{"compound": "MnPt6In", "space_group": "P4/mmm", "system": "+5.4% shear strain between [110] and [001]", "method": "DFT-PBEsol", "net spin moment [μB per atom]": 0.50}
{"compound": "Cu5Au4Co", "space_group": "No. 156", "method": "DFT (LDA)", "remark": "doubtful: it includes the strain energy of another functional's geometry", "formation energy [eV per atom]": 0.18}
{"compound": "IrAsF6", "space_group": "No. 148", "method": "DFT-PBEsol", "single-crystal elastic constant C13 [GPa]": 31.11, "single-crystal elastic constant C33 [GPa]": 69.59, "single-crystal elastic constant C44 [GPa]": 43.52, "ν_H": 0.208, "longitudinal sound velocity v_l (polycrystalline) [km/s]": 3.185, "transverse sound velocity v_t of the polycrystalline aggregate [km/s]": 1.933}
{"compound": "Cr2Cu2Sr2TeS5", "space_group": "No. 6", "system": "at the lattice parameters of Ba2Cu2Cr2TeS5", "method": "DFT (LDA)", "highest spin magnetic moment among all atomic sites [Bohr magnetons]": 2.815}
{"compound": "gallium dibromide", "space_group": "No. 8", "system": "at the lattice parameters of GaI2", "method": "DSH", "calculated bandgap [eV]": 5.82}
{"compound": "Al2Cu3CoHf2", "space_group": "No. 156", "method": "DFT-PBEsol", "remark": "without LO-TO splitting", "highest-frequency Γ mode without LO–TO splitting [cm^-1]": 351}
{"compound": "AuCd-type PtMo", "system": "ε = +1% along [100], all other strain components zero", "method": "MS0", "calculated bandgap [eV]": 0.00}
{"compound": "AlPtCoRh", "space_group": "No. 47", "system": "parallel magnetic moments", "method": "vdW-DF2", "remark": "doubtful: it relaxed to a cell whose proportions differ from the given one's by over 8%", "mean atomic volume [Å³/atom]": 14.8}